Simulation summary

According to HISS, an As dangling bond (backed by two Ga and one In) with added OH near the interface of Al2O3 on In0.5Ga0.5As(110) (1.0 Å into the In0.5Ga0.5As from interface 2, the lower (110) face of In0.5Ga0.5As against Al2O3) (remark: one site in one model; the site was built around H, so may be tight; a lower structure may be missing; the passivant also bonds to other atoms; not checked against measurements) has a passivation ΔE referenced to molecular O2 and H2, midgap Fermi level of In0.5Ga0.5As, negative if exothermic of -1.93 eV and a ΔEr of passivation by H2O releasing 1/2 H2 (ΔEr < 0 exothermic), EF = midgap of In0.5Ga0.5As of 0.83 eV.
At the DFT-r2SCAN level, a Si dangling bond (backed by two Si and one O) with added OH near the interface of SiO2 on Si0.75Ge0.25(001) strained to Si (0.8 Å from interface 2 on the Si0.75Ge0.25 side) (remark: one site in one model; the site was built around H, so may be tight; a lower structure may be missing; not checked against measurements) shows a passivation ΔE referenced to molecular O2 and H2, midgap Fermi level of Si0.75Ge0.25, negative if exothermic of -4.09 eV and a ΔEr of passivation by H2O releasing 1/2 H2 (ΔEr < 0 exothermic), EF = midgap of Si0.75Ge0.25 of -1.61 eV.
At the HISS level, a Ge dangling bond (backed by three Ge) with added OH near the interface of GeO2 on Ge(001) (1.4 Å into the Ge from interface 2) (remark: one site in one model; the site was built around H, so may be tight; a lower structure may be missing; the passivant also bonds to other atoms; its depth differs with its charge; not checked against measurements) shows a passivation reaction energy (negative if exothermic) exchanging atoms with O2 molecules and H2 molecules at a Fermi level at mid-gap of Ge of -2.91 eV and an energy change on passivation by H2O, giving off 1/2 H2, with the Fermi level at the centre of the germanium band gap (negative if energy is released) of -0.15 eV.